DFT results

DFT (PBEsol) run on CrPd₃Au₂ [No. 12], W substitutional on Cr (W_Cr), substituted fraction x = 1/6 (remark: not the ground state) finished: mean density of states in a window of roughly ±0.4 eV centred on E_F = 0.747 states/eV per atom, spin polarization near E_F = 36.35 %, net μ_spin per cell = 16.65 μ_B, largest local spin magnetic moment μ_spin = 2.965 μ_B
SG4 run on BaZn2GeSi [I4mm] finished: mean density of states in a window of roughly ±0.4 eV centred on E_F = 0.195 states/eV per atom
r2SCAN+rVV10 run on Ni₂In₃Bi [No. 42] finished: mean density of states in a window of roughly ±0.4 eV centred on E_F = 0.467 states/eV per atom
DFT (PBEsol) run on Co₈Ni [No. 139], neutral Co monovacancy (V_Co) (next to 10 Co and 2 Ni), supercell of 27 atoms finished: mean density of states in a window of roughly ±0.4 eV centred on E_F = 1.141 states/eV per atom, spin polarization near E_F = -63.48 %, net μ_spin per cell = 40.02 μ_B, largest local spin magnetic moment μ_spin = 1.764 μ_B
AM05 run on BaSrPt₈B₂ [No. 191] finished: mean density of states in a window of roughly ±0.4 eV centred on E_F = 0.525 states/eV per atom
rev-vdW-DF2 run on TaNb2WS2O6 [Cm] finished: mean density of states in a window of roughly ±0.4 eV centred on E_F = 0.413 states/eV per atom, ΔH_mix relative to TaNb₂WS₈ (Imm2) and TaNb₂WO₈ (Imm2) = 13.33 meV/atom
r2SCAN+SOC run on WRh₂ [No. 141] finished: mean density of states in a window of roughly ±0.4 eV centred on E_F = 0.728 states/eV per atom
DFT (r2SCAN) run on Ti2In5 [P4/mbm], Nb substituting for In (site 2 of 2), 5% Nb finished: mean density of states in a window of roughly ±0.4 eV centred on E_F = 0.666 states/eV per atom
DFT (r2SCAN) run on Sc3CoCu2 [Cmmm] finished: mean density of states in a window of roughly ±0.4 eV centred on E_F = 0.622 states/eV per atom, spin polarization near E_F = 0.74 %, largest local spin magnetic moment μ_spin = 1.068 μ_B
hybrid DFT (HSE06) run on In₃AlN₂P₂ [No. 25] finished: mean density of states in a window of roughly ±0.4 eV centred on E_F = 0.056 states/eV per atom
vdW-DF3-opt2 run on La₇Pt₂Te₂ [No. 44], K substitutional on La (K_La) (3-fold site), substituted fraction x = 1/21 finished: mean density of states in a window of roughly ±0.4 eV centred on E_F = 1.054 states/eV per atom
r2SCAN+SOC run on Pd₆SnTe₂ [No. 8] finished: mean density of states in a window of roughly ±0.4 eV centred on E_F = 0.438 states/eV per atom
DFT (PBEsol) run on Ba₂MnZn₂As₂O₂ [No. 139], neutral As monovacancy (V_As), supercell of 36 atoms finished: mean density of states in a window of roughly ±0.4 eV centred on E_F = 0.199 states/eV per atom, net μ_spin per cell = 17.68 μ_B, largest local spin magnetic moment μ_spin = 3.997 μ_B
DFT (r2SCAN) run on MnPd3Zn4 [P4/mmm] finished: mean density of states in a window of roughly ±0.4 eV centred on E_F = 0.390 states/eV per atom, spin polarization near E_F = -19.01 %, largest local spin magnetic moment μ_spin = 3.845 μ_B
HISS run on Ta₃W₄Mo [No. 146] finished: mean density of states in a window of roughly ±0.4 eV centred on E_F = 0.605 states/eV per atom
DFT (r2SCAN) run on TiTaAlC [No. 187], Mn substitutional on Ti (Mn_Ti), substituted fraction x = 1/8 finished: mean density of states in a window of roughly ±0.4 eV centred on E_F = 0.336 states/eV per atom, spin polarization near E_F = 6.24 %, net μ_spin per cell = 3.174 μ_B, largest local spin magnetic moment μ_spin = 3.122 μ_B
optB88-vdW run on Ga₄AlBN₄Bi₂ [No. 8] finished: mean density of states in a window of roughly ±0.4 eV centred on E_F = 0.239 states/eV per atom
optB88-vdW run on VIr₃ [No. 221], In substitutional on Ir (In_Ir), substituted fraction x = 1/24 finished: mean density of states in a window of roughly ±0.4 eV centred on E_F = 0.737 states/eV per atom
r2SCAN+SOC run on Sc3RhGa2 [P4/mmm], neutral Ga vacancy, 24-atom cell finished: mean density of states in a window of roughly ±0.4 eV centred on E_F = 0.496 states/eV per atom
r2SCAN+rVV10 run on WCoPt₂ [No. 139], Zr substitutional on W (Zr_W), substituted fraction x = 1/9 finished: mean density of states in a window of roughly ±0.4 eV centred on E_F = 0.863 states/eV per atom, spin polarization near E_F = -37.44 %, net μ_spin per cell = 13.54 μ_B, largest local spin magnetic moment μ_spin = 1.741 μ_B
vdW-DF2 run on Hf₄Ru₇Si₆ [No. 229], neutral Ru monovacancy (V_Ru) (6-fold site), supercell of 34 atoms finished: mean density of states in a window of roughly ±0.4 eV centred on E_F = 0.735 states/eV per atom
DFT (PBEsol) run on Cu₃SbSe₄ [No. 31], Te substitutional on Se (Te_Se) (site 1 of 3), substituted fraction x = 1/16 finished: mean density of states in a window of roughly ±0.4 eV centred on E_F = 0.441 states/eV per atom
DFT (PBEsol) run on TiTaNb [P3m1] finished: mean density of states in a window of roughly ±0.4 eV centred on E_F = 1.430 states/eV per atom
hybrid DFT (HSE06) run on YRhAuAg [No. 47], Hg substitutional on Au (Hg_Au), substituted fraction x = 1/8 (remark: doubtful) finished: mean density of states in a window of roughly ±0.4 eV centred on E_F = 0.249 states/eV per atom
DFT (r2SCAN) run on TaNbMo2P4 [P3m1], Cl substituting for P (site 3 of 8), 12.5% Cl finished: mean density of states in a window of roughly ±0.4 eV centred on E_F = 0.439 states/eV per atom
DFT (r2SCAN) run on Co2PtNiAl4 [R-3m], neutral Co-on-Ni antisite, 32-atom cell finished: mean density of states in a window of roughly ±0.4 eV centred on E_F = 0.246 states/eV per atom, spin polarization near E_F = 32.27 %, net μ_spin per cell = 9.408 μ_B, largest local spin magnetic moment μ_spin = 1.199 μ_B
SOGGA run on V₅S₄ [No. 87] finished: mean density of states in a window of roughly ±0.4 eV centred on E_F = 0.600 states/eV per atom
DFT (PBEsol) run on Fe₁₃Ge₃ [No. 221], Mo substitutional on Ge (Mo_Ge), substituted fraction x = 1/6 finished: mean density of states in a window of roughly ±0.4 eV centred on E_F = 0.908 states/eV per atom, spin polarization near E_F = 0.01 %, net μ_spin per cell = 48.49 μ_B, largest local spin magnetic moment μ_spin = 2.550 μ_B
DFT (r2SCAN) run on Ag₈Ga [No. 139], neutral H at an interstitial site (Hᵢ), supercell of 27 atoms finished: mean density of states in a window of roughly ±0.4 eV centred on E_F = 0.246 states/eV per atom
DFT (PBEsol) run on Sc₃TiNi₄ [No. 69] finished: mean density of states in a window of roughly ±0.4 eV centred on E_F = 0.869 states/eV per atom
MS1 run on Au₈Ga₃Sn₂ [No. 12], Ge substitutional on Ga (Ge_Ga) (8-fold site), substituted fraction x = 1/6 finished: mean density of states in a window of roughly ±0.4 eV centred on E_F = 0.302 states/eV per atom
DFT (r2SCAN) run on BaCaN4 [C2] finished: mean density of states in a window of roughly ±0.4 eV centred on E_F = 0.469 states/eV per atom